## CaNi3ZnAl (P2/m)
r2SCAN meta-GGA results
interband ε2 (0.5 eV): 79
interband ε2 (0.75 eV): 47
interband ε2 (1 eV): 32
interband ε2 (1.25 eV): 24
interband ε2 (1.5 eV): 20
interband ε2 (2 eV): 16

## V4IrGaC2 (P-6m2)
r2SCAN meta-GGA results
interband ε2 (3 eV): 17
interband ε2 (5 eV): 13

## Y6SiSe5 (C2/m)
r2SCAN meta-GGA results
interband ε2 (3 eV): 4.5
interband ε2 (5 eV): 6.8

## ScPt7P2 (I4/mmm)
r2SCAN meta-GGA results
interband ε2 (0.5 eV): 30
interband ε2 (0.75 eV): 22
interband ε2 (1 eV): 23
interband ε2 (1.25 eV): 28
interband ε2 (1.5 eV): 29
interband ε2 (2 eV): 27

## SrLa2Ag2Al7 (R-3m)
r2SCAN meta-GGA results
interband ε2 (0.5 eV): 42
interband ε2 (0.75 eV): 38
interband ε2 (1 eV): 35
interband ε2 (1.25 eV): 34
interband ε2 (1.5 eV): 36
interband ε2 (2 eV): 28

## La4RuCu (C2/c)
r2SCAN meta-GGA results
interband ε2 (3 eV): 12
interband ε2 (5 eV): 6.5

## SmRh2Ge2 (I4/mmm)
r2SCAN meta-GGA results
interband ε2 (0.5 eV): 49
interband ε2 (0.75 eV): 36
interband ε2 (1 eV): 30
interband ε2 (1.25 eV): 23
interband ε2 (1.5 eV): 19
interband ε2 (2 eV): 15

## Y4GeTe2Se (P2/m)
r2SCAN+rVV10 results
interband ε2 (0.5 eV): 17
interband ε2 (0.75 eV): 7.4
interband ε2 (1 eV): 4.7
interband ε2 (1.25 eV): 7.7
interband ε2 (1.5 eV): 5.7
interband ε2 (2 eV): 7.3

## NiCu5Al2 (Pbam)
r2SCAN meta-GGA results
interband ε2 (3 eV): 11
interband ε2 (5 eV): 7.3

## CaNiPt (Imma)
r2SCAN meta-GGA results
interband ε2 (0.5 eV): 57
interband ε2 (0.75 eV): 39
interband ε2 (1 eV): 45
interband ε2 (1.25 eV): 38
interband ε2 (1.5 eV): 21
interband ε2 (2 eV): 16

## Sr2NiCuSn4 (Amm2)
r2SCAN meta-GGA results
interband ε2 (3 eV): 12
interband ε2 (5 eV): 6.3

## Y2GaSnGe (Pmmn)
r2SCAN meta-GGA results
interband ε2 (0.5 eV): 41
interband ε2 (0.75 eV): 34
interband ε2 (1 eV): 28
interband ε2 (1.25 eV): 29
interband ε2 (1.5 eV): 23
interband ε2 (2 eV): 17

## ordered Zr0.5Ti0.5Co (Fm-3m)
r2SCAN meta-GGA results
interband ε2 (3 eV): 19
interband ε2 (5 eV): 11

## Ti3TaTe8 (R-3m)
r2SCAN+rVV10 results
interband ε2 (3 eV): 8.6
interband ε2 (5 eV): 7.7

## Pd2AuZn3 (P4/mmm)
r2SCAN meta-GGA results
interband ε2 (0.5 eV): 118
interband ε2 (0.75 eV): 43
interband ε2 (1 eV): 21
interband ε2 (1.25 eV): 9.7
interband ε2 (1.5 eV): 6.5
interband ε2 (2 eV): 4.6

## Ca3Cu2Au4 (C2/m)
r2SCAN meta-GGA results
interband ε2 (3 eV): 6.8
interband ε2 (5 eV): 4.4

## ordered YIn1.5Al1.5 (Pmmm)
r2SCAN meta-GGA results
interband ε2 (0.5 eV): 21
interband ε2 (0.75 eV): 12
interband ε2 (1 eV): 16
interband ε2 (1.25 eV): 23
interband ε2 (1.5 eV): 40
interband ε2 (2 eV): 40

## Sr4Ag2In (R-3m)
r2SCAN meta-GGA results
interband ε2 (3 eV): 4.9
interband ε2 (5 eV): 3.1

## Hf2GeSi (P21/m)
r2SCAN meta-GGA results
interband ε2 (0.5 eV): 72
interband ε2 (0.75 eV): 55
interband ε2 (1 eV): 37
interband ε2 (1.25 eV): 31
interband ε2 (1.5 eV): 26
interband ε2 (2 eV): 20

## Sr2IrSnN (P4/mmm)
r2SCAN meta-GGA results
interband ε2 (3 eV): 5.8
interband ε2 (5 eV): 4.5

## SrMgGe (P-62m)
r2SCAN meta-GGA results
interband ε2 (3 eV): 15
interband ε2 (5 eV): 4.0

## ZrPt3 (P63/mmc)
r2SCAN meta-GGA results
interband ε2 (0.5 eV): 19
interband ε2 (0.75 eV): 25
interband ε2 (1 eV): 26
interband ε2 (1.25 eV): 26
interband ε2 (1.5 eV): 37
interband ε2 (2 eV): 34

## CaPt2Al2 (P4/nmm)
r2SCAN meta-GGA results
interband ε2 (0.5 eV): 91
interband ε2 (0.75 eV): 67
interband ε2 (1 eV): 53
interband ε2 (1.25 eV): 35
interband ε2 (1.5 eV): 29
interband ε2 (2 eV): 14

## TiRhPtSn (I-4m2)
r2SCAN meta-GGA results
interband ε2 (0.5 eV): 50
interband ε2 (0.75 eV): 38
interband ε2 (1 eV): 27
interband ε2 (1.25 eV): 26
interband ε2 (1.5 eV): 23
interband ε2 (2 eV): 21